Simulation summary

HSE06 predicts that O_i point defect near the interface of a-HfO2 on a-InGaZn4O7 (2.4 Å from interface 1 in a-HfO2, coordinated by 3 Hf and 1 O in the +2 charge state and by 4 Hf in the -2 charge state) (remark: one site in one model; its depth differs with its charge; this method missed its lab check) has an isotropic O-17 hyperfine coupling constant of the atom with the largest spin density, charge state +1 of -60.0 MHz.